DFT results

At the r2SCAN+SOC level, the (100) surface plane of Pd4AuSn (C2/m, monoclinic) (8.4 Å thin film) shows a WF of 4.46 eV. At the vdW-DF-C09 level, a thin film exposing the (001) face of RhPtPd4 (≈13-Å-thick layer with the outermost Pd substituted by Ag, indices in the ordered crystal's lattice basis) shows a WF of 4.61 eV.